| Compound | Case | Functional | Remark | Mean Ru-Ta bond length between added atoms and the substrate [Å] |
|---|---|---|---|---|
| hcp Ru(0001) under a thin melt-quenched Ta layer | layer of 26 atoms per nm², mean of 2 samples, 101 Å² surface cell | r2SCAN | a learned potential made the layer | 2.91 |